Computed values

1. Br6 Mn1 Tl1 V1 (P312), neutral vanadium interstitial, simulation box of 27 atoms: r²SCAN+rVV10 electronic density of states near the Fermi level (within about 0.4 eV) 0.305 states/eV per atom, spin polarization P close to the Fermi level 100 %, total spin moment per cell 26 Bohr magnetons, largest single-site spin moment (m$_{max}$) 4.586 Bohr magnetons
2. Co1 Ni5 (P4/mmm): DFT (r2SCAN) net magnetic moment μ 0.9 Bohr magnetons per atom